DFT results

Q: What does DD-PBE0 on HSE06 geometries give for Cd on the Sn site in rutile SnO2 in P42/mnm, no. 136 (charge 0, spin 1, about D2h symmetry, nucleus: O with 2 Sn at 2.04 to 2.05 Å and 1 Cd at 2.15 Å, with the most spin, mean of 4 alike)?
A: The isotropic ¹⁷O hyperfine coupling a is -20.2 MHz, the axial ¹⁷O hyperfine coupling b (A∥ = a + 2b) is -22.0 MHz, the quadrupole coupling eQVzz/h of ¹⁷O is 8.55 MHz and the net spin on the atom (in its Voronoi cell) is 0.267 electrons.

Task: estimate the HISS result for a vacant O site near the interface of the ZrO2/SiO2 stack on the (001) face of Si (1.0 Å into the amorphous ZrO2 from interface 3, the second interface of SiO2 with ZrO2, at a site bonded to 1 Si + 2 Zr) (remark: one site in one model; shallow levels aren't counted).
Answer: stable charge across the gap of Si 0.00 e

Task: estimate the HSE result for a Si-on-N antisite defect neighboring a Si-on-N antisite defect in β-Si3N4 in P63/m, no. 176 (charge -1, spin 1/2, on the N site with 3 Si at a mean 1.73 Å and the N site with 3 Si at a mean 1.73 Å, about C1 symmetry, nucleus: Si with 4 Si at 2.17 to 2.25 Å, part of the defect, 2.17 Å from the atom with the most spin) (remark: this charge is never the stable one).
Answer: net spin on the atom (in its Voronoi cell) 0.035 electrons, net s spin on the atom (in its PAW sphere) 0.001 electrons, net p spin on the atom (in its PAW sphere) 0.003 electrons and net d spin on the atom (in its PAW sphere) 0.006 electrons

Q: What does BEEF-vdW on rescaled rev-vdW-DF2 geometries give for the ferromagnetic Ni(100) surface with one top-plane Ni atom replaced by Mg (remark: the same calculation in rev-vdW-DF2 missed its lab check on pure metals)?
A: The substitution energy (Mg taken from solid Mg, Ni returned to ferromagnetic solid Ni) is -1.11 eV and the segregation energy (from the like site 5.2 Å deep, negative if this site is favored) is -0.90 eV.